* zinc-blende aluminum monophosphide [F4̄3m], silicon interstitial: DFT (r2SCAN) (remark: the spin is unsure; a lower state may be missing; this charge state isn't settled) μ_Si in the PAW sphere at defect charge state q = +1 0.03 μ_B
* wurtzite BeO [P63mc], interstitial Si: DFT (r2SCAN) (remark: the spin is unsure; a lower state may be missing) μ_Si in the PAW sphere at defect charge state q = -1 0.26 μ_B
* alpha-aluminium trifluoride [R3̄c], silicon interstitial: DFT (r2SCAN) (remark: the spin is unsure; a lower state may be missing; this charge state isn't settled) μ_Si in the PAW sphere at defect charge state q = -1 0.28 μ_B
* cubic Y2O3 [Ia-3], Si on O's site: DFT (r2SCAN) (remark: this charge state isn't settled) μ_Si in the PAW sphere at defect charge state q = +5 0.00 μ_B, μ_Si in the PAW sphere at defect charge state q = +3 0.02 μ_B